Compound & Symmetry & System & Theory & RMS displacement of Sc along one axis at 298 K (r2SCAN) [Å] \\
\hline
ScNi2Al3 & P6/mmm & element: Sc & r2SCAN, harmonic & 0.09 \\